Crystal	Case	Method	Remark	E(+2/+1) − EV, with EV of In0.5Ga0.5As [eV]	Trap level (+2/+1) below EC of In0.5Ga0.5As [eV]	(+2/+1) charge transition level above the VBM of amorphous Al2O3 [eV]	Energy from the +2/+1 transition level up to the amorphous Al2O3 CBM [eV]	E(+1/0) − EV, with EV of In0.5Ga0.5As [eV]	Trap level (+1/0) below EC of In0.5Ga0.5As [eV]
gallium on the arsenic site near the interface of Al2O3 on cation-terminated In0.5Ga0.5As(001)	2.6 Å deep in In0.5Ga0.5As, measured from interface 1 (upper cation-terminated (001) face of In0.5Ga0.5As against Al2O3), 2 Ga + 2 In neighbours	HSE06	one site in one model; one charge is only metastable; includes a wider rearrangement of the stack; not converged with the cell's size; its depth differs with its charge; this method missed its lab check	0.59	-0.07	2.97	2.47	-0.07	0.59